Task: estimate the rev-vdW-DF2 result for an ordered monolayer of the phosphonic acid C4H11O3P (R-PO(OH)2 → RPO3* + H2, R = butyl) on Ru(0001) (clean surface) (4.54 molecules per nm², 2 per cell) (remark: this kind of calculation missed its lab check; such changes were mostly too negative).
Answer: work function shift ΔΦ on coating -1.24 eV

Task: estimate the LAK on r²SCAN geometries result for 1.56 at.% B-substituted Si (Fd-3m, impurity density 7.7×10²⁰ cm⁻³) (periodic array of neutral dopants, at the undoped r2SCAN lattice, no spin-orbit coupling) (remark: not checked against measurements).
Answer: valence band maximum relative to the Fermi level 0.252 eV and Fermi level position below the conduction band minimum 1.376 eV

Task: estimate the r²SCAN result for Hf-site vanadium in monoclinic hafnium dioxide (charge +1) (remark: such values missed their lab check, which had only other elements; the frozen core may make Hf's shifts 10 to 20% too large).
Answer: initial-state Hf 4f core-level binding energy shift relative to the pristine crystal for an atom 3.2 Å from the defect center 0.30 eV, initial-state Hf 4f core-level shift (CLS) in binding energy vs. pristine bulk, mean over 2 atoms 3.4 Å from the defect centre 0.22 eV, initial-state Hf 4f core-level shift (CLS) in binding energy vs. pristine bulk, mean over 3 atoms 3.5 Å from the defect centre 0.10 eV, initial-state Hf 4f core-level binding energy shift relative to the pristine crystal for an atom 3.6 Å from the defect center 0.11 eV, initial-state Hf 4f core-level binding energy shift relative to the pristine crystal for an atom 3.8 Å from the defect center 0.40 eV and initial-state Hf 4f core-level binding energy shift relative to the pristine crystal for an atom 3.9 Å from the defect center 0.42 eV

Task: estimate the transition-state theory on CCSD(T)//ωB97M-V result for the gas-phase reaction ScCl3 + H2O → ScCl2(OH) + HCl (remark: not checked against measurements; the saddle lies below the separated products; the reactants first form a complex; a lower saddle may have been missed; the barrier from the reactants' complex may be much higher).
Answer: decadic logarithm of the rate per molecule (s⁻¹) at T = 200 °C with 100 Pa of the co-reactant 5.1, decadic logarithm of the rate per molecule (s⁻¹) at T = 300 °C with 100 Pa of the co-reactant 5.5 and decadic logarithm of the rate per molecule (s⁻¹) at T = 400 °C with 100 Pa of the co-reactant 5.8

Q: What does LAK on r²SCAN geometries give for a Ga atom (bonded to 4 O; to 5 O without the defect; 2.78 Å from the defect) at interstitial H (charge -1; as a hydroxyl; nearest metals Ga at 2.4 Å, Zn at 2.7 Å, Ga at 2.8 Å, Zn at 2.8 Å and Zn at 3.0 Å) in amorphous In-Ga-Zn oxide (In:Ga:Zn = 3:1:1) (remark: such values missed their lab check; a learned potential made the glass; it may ionize in a larger cell; metals trap two of the electrons, and in HSE06 such forms are almost never as stable as charge +1; includes a lasting rearrangement of the glass)?
A: The ⁷¹Ga quadrupole coupling C_Q (eQV_zz/h) is 22.8 MHz.

Q: What does r²SCAN+rVV10 give for a (100)-oriented TiO2/SnO2 superlattice in the rutile structure (1 and 3 cation planes in turn, stress-free, space group P2) (remark: not checked against measurements)?
A: The effective co-ordination number of tin is 6, the max. Sn displacement from ideal site is 0.05 Å and the max. O displacement from ideal site is 0.08 Å.

Task: estimate the transition-state theory on ωB97M-V//r²SCAN+rVV10 result for the reaction O-H* + Hf(MeCp)2Me(OMe) → O-Hf(MeCp)2Me* + MeOH (Hf(MeCp)2Me(OMe) = methoxo(methyl)bis(methylcyclopentadienyl)hafnium) on amorphous TiO2 with 4.1 OH per nm² (1.46 nm² cell, gas at 10 Pa) (remark: r2SCAN+rVV10 missed its lab check on sticking probabilities; one patch of a glass that a learned potential made; with estimated vibrations).
Answer: Arrhenius activation energy E_a with the adsorbed state as initial state, T = 250 °C 0.54 eV, log10 of the forward rate constant from the adsorbed state (s⁻¹) at 250 °C 9.3, log10 of the backward rate constant (s⁻¹) at 250 °C 8.3 and log10 of the fraction of impinging molecules that react at 250 °C 0.0

Task: estimate the HSE06 result for wurtzite GaN with Si on 18.8% of the cation sites and compensating vacancies on 6.25% of the cation sites (stress-free, one quasi-random Ga36Si9N48 cell) (remark: not checked against measurements).
Answer: longitudinal acoustic velocity along c (open circuit) 8.34 km/s

Q: What does LDA give for antipolar orthorhombic (Pbca) ZrO2 (clamped to the polar phase's (001) plane at -3% biaxial strain, in its own lowest orientation) (remark: not checked against measurements)?
A: The energy referenced to the polar Pca21 film is -90.1 meV per formula unit.

Task: estimate the r²SCAN with half a core hole result for an O atom (neighbours Ga at 1.94 Å (which has 5 O), Zn at 2.00 Å (4 O), Zn at 2.11 Å (5 O), In at 2.11 Å (5 O)) in amorphous In-Ga-Zn oxide (In:Ga:Zn = 1:1:4) (defect-free, quenched sample 1, 1 eV broadening, energy scale calibrated to ZnO's measured peak) (remark: such values missed their lab check; a learned potential made the glass).
Answer: O K-edge onset energy (σ = 0.25 Mb) 531.73 eV, center of mass of the O K-edge XAS spectrum between 528 and 548 eV 539.00 eV, location of the 1st of 2 maxima in the O K-edge absorption cross-section 535.6 eV and absorption peak position E_peak at the O K edge (peak 2 of 2) 538.4 eV

Q: What does ωB97M-V//ωB97X-D3(BJ) give for the gas-phase ion-pair formation e⁻ + BCpCl2 → BCl2⁺ + Cp⁻ + e⁻ (remark: not checked against measurements)?
A: The thermochemical onset at 0 K is 9.11 eV.

Task: estimate the scalar-relativistic ωB97M-V result for a pair of neutral Li and Xe atoms in vacuum (lowest electronic state found, relative to the separate atoms) (remark: not checked against measurements).
Answer: V(r = 0.1 Å) 10757.5 eV, V(r = 0.125 Å) 7446.0 eV, V(r = 0.15 Å) 5449.8 eV, V(r = 0.2 Å) 3235.6 eV, V(r = 0.25 Å) 2055.2 eV and V(r = 0.3 Å) 1366.2 eV

Task: estimate the LAK + Landauer transport result for H solute at the Σ9 (221)[1-10] STGB in fcc Rh (interstitial, 4.62 solute atoms per nm²) (remark: the same calculation in r2SCAN missed its lab check on pure metals' clean boundaries; may not be converged).
Answer: impurity-induced excess boundary resistance (resistance × area) 0.004 fΩ m², RA 0.401 fΩ m², 1 − T̄ (T̄ = mean electron transmission probability) 47.7 % and ballistic Landauer conductance per unit area 1.190 ×10¹⁵ S/m²

Q: What does rev-vdW-DF2 give for F adatom defect on a suspended 1T-ZrS2 monolayer (remark: depends on the cell's size; not checked against measurements)?
A: The binding energy of the free neutral atom to the sheet (positive if bound) is 3.05 eV.

Task: estimate the LAK result for Zr3NiO (Cmcm) (r2SCAN structure, axes a < c < b).
Answer: mean Fermi velocity v_F 3.59 ×10⁵ m/s

Q: What does B2GP-PLYP-D3(BJ)//ωB97X-D3(BJ) give for the gas-phase dissociative ionization e⁻ + Bi(SH) → Bi + SH⁺ + 2 e⁻ (remark: not checked against measurements)?
A: The thermochemical onset at 0 K is 12.55 eV.

Q: What does r²SCAN give for NiAs-type platinum monobismuthide (P63/mmc, no. 194) (remark: not checked against measurements)?
A: The ballistic conductance per unit area across the (0001) plane is 0.693 ×10¹⁵ S/m², the ballistic conductance per unit area across the (10-10) plane is 0.801 ×10¹⁵ S/m², the ballistic conductance per unit area across the (11-20) plane is 0.815 ×10¹⁵ S/m², the ballistic conductance per unit area across the (10-11) plane is 0.762 ×10¹⁵ S/m² and the direction-averaged specific Sharvin conductance is 0.757 ×10¹⁵ S/m².

Task: estimate the HSE06 result for V_Hf in hafnium orthosilicate (HfSiO4) (I41/amd, no. 141) (charge +1, spin 1/2, about C1 symmetry, nucleus: O with 1 Si at 1.63 Å and 2 Hf at 2.12 to 2.33 Å, 2.68 Å from the atom with the most spin) (remark: the state is in doubt).
Answer: p contribution to the site's PAW-sphere spin magnetisation 0.037 electrons

Q: What does ωB97M-V//ωB97X-D3(BJ) give for the gas-phase ion-pair formation e⁻ + TaF5(NCMe) → TaF5⁻ + MeCN⁺ + e⁻ (NCMe: acetonitrile) (remark: not checked against measurements)?
A: The thermochemical onset at 0 K is 11.65 eV.

Task: estimate the r²SCAN+rVV10//PBE0-D3(BJ) result for the gas-phase reaction Al(C2H5)2Br → Al(C2H5) + CH3CH2Br (remark: not checked against measurements).
Answer: ΔH_rxn at 298 K 336.9 kJ/mol

Task: estimate the ωB97X-D3(BJ) result for gaseous VCl3(NMe2)⁺ (singlet, cation of: trichloro(dimethylamido)vanadium).
Answer: θ_max(Cl–V–N) 110 degrees

Task: estimate the ωB97M(2) with measured sublimation enthalpies and rev-vdW-DF2's formation energy of the solid result for the reaction Ir(C2H4)2Cp(g) + 4 AlH(CH3)2(g) → IrAl(s) + AlCp(g) + 2 Al(CH3)3(g) + 2 C2H4(g) + H2(g) + 2 CH4(g) (remark: the same calculation in ωB97M-V missed its lab check).
Answer: ΔH_rxn(298 K) -3.18 eV

Q: What does RPBE//rev-vdW-DF2 give for the reaction CH4* → CH3* + H* on Al-terminated θ-CuAl2(001) precovered with 8.2 CH3 per nm² (1.46 nm² cell) (remark: the surface itself rearranges; the layer rearranges into a higher form than its reference, and a lower one may exist)?
A: The reverse activation energy relative to the separately adsorbed products is 1.37 eV.

Task: estimate the PBEsol result for the polar Pca2₁ phase of ZrO2 with 3.12 cat.% Ca and compensating vacancies on 1.56% of O sites ((111) film at -1% biaxial strain, one quasi-random Zr31CaO63 cell, uniform polarization reversal with oxygen crossing the cation planes, through Pbcm) (remark: not checked against measurements).
Answer: transition-state energy for polarization switching, relative to the initial polar state 131.8 meV per formula unit, energy of the switched state referenced to the as-built state, dopants staying on the same sites 0.2 meV per formula unit and half the switched polarization along c 64.3 μC/cm²